Computed values

We ran r²SCAN with a full core hole on an O atom (neighbours Zn at 1.84 Å (which has 4 O), Zn at 1.87 Å (4 O), In at 2.11 Å (5 O)) in InGaZnO4 (amorphous, low density, 5.53 g/cm³) (quenched, defect-free, sample ID 3, 1 eV broadening applied, energy calibrant: measured ZnO peak) (remark: not checked against measurements; a learned potential made the glass) and found that its oxygen K-edge photoabsorption cross section at peak 1 of 5 is 0.82 Mb, its O K-edge XANES peak height (absolute cross section, 2nd of 5 peaks) is 0.96 Mb, its oxygen K-edge X-ray absorption cross section at peak 3 of 5 is 0.64 Mb, its O K-edge absorption cross section at the 4th of 5 peaks is 0.44 Mb and its O K-edge absorption cross section at the 5th of 5 peaks is 0.48 Mb.